Simulation summary

At the r2SCAN ΔSCF on r2SCAN+rVV10 geometries level, an O atom (bonded to H and C, and to Zn of the surface; donating an H bond to O) of intact adsorbed MeOH on hydroxylated wz-ZnO(0001) (5.6 μ-OH nm⁻²) (θ = 0.92 nm⁻²) (remark: the slab has an unscreened polarization field; a bond of the surface opens) shows a ΔBE_final(O 1s) vs. substrate peak of 1.50 eV.